DFT results

Q: What does r2SCAN+rVV10 give for a surface O atom (bonded to 3 Sn; 2.2 Å below the surface's top heavy atom; one of 6 alike) of hydroxylated rutile SnO2(110), with 4.7 terminal OH and 4.7 bridging OH per nm²?
A: The minimum O–Sn bond length is 2.04 Å and the longest O–Sn bond length is 2.08 Å.